[PBEsol+DMFT] Fe₂Cu₂Ba₃O₅Se₂ in No. 69 (remark: not the ground state): largest lasting moment of a d shell in the paramagnet = 4.686 μB, largest instantaneous moment of a d shell = 4.715 μB
[OFR2] cubic double perovskite ReCaBa₂O₆, Rb-on-Ba substitution, 1-in-8 replacement: density of states within about 0.4 eV of the Fermi level = 0.415 states/eV per atom
[DFT-PBEsol] ScGa4Al3N8 in Cm, neutral Ga-on-Al antisite (site 2 of 3), 32-atom cell, from the pure elements: formation energy = 1.76 eV
[HSE12] ZnCaGe in No. 194, (112̄0) slab, 6.4 Å thick film: work function = 4.12 eV
[DFT-r2SCAN] AlLa₂Si in No. 26, (010) slab, 18.2 Å thick film: surface energy = 1.14 J/m²
[DFT (LDA)] GaZn₈Ag₂ in No. 12: density of states within about 0.4 eV of the Fermi level = 0.276 states/eV per atom
[DFT (LDA)] HfZrSeTe3 in Cm: density of states within about 0.2 eV of the Fermi level = 0.225 states/eV per atom
[GFN1-xTB (tight binding)] ReW₃SSe₇ in No. 1, Mo-on-W substitution (next to 2 S and 4 Se), 1-in-6 replacement (remark: doubtful: it relaxed to a cell whose proportions differ from the given one's by over 8%): density of states within about 0.4 eV of the Fermi level = 0.214 states/eV per atom